DFT results

| Formula | Symmetry | System | Method | Result |
|---|---|---|---|---|
| ordered Si0.125Ge0.875 | Cm, No. 8 | +2% equibiaxial strain in (010) | DFT-PBE | calculated bandgap 0.00 eV |
| Ta3W2N5 | Amm2 | - | MACE-MPA-0 (machine-learned potential) | arithmetic mean of the Voigt and Reuss shear moduli 148.6 GPa; isotropic Young's modulus in the Voigt–Reuss–Hill (VRH) scheme 398.0 GPa; Poisson's ratio ν_H in the Hill approximation 0.339; isotropic aggregate V_P 6.255 km/s; aggregate shear-wave velocity V_S 3.084 km/s; elastic-constant Debye temperature T_D 471.9 K |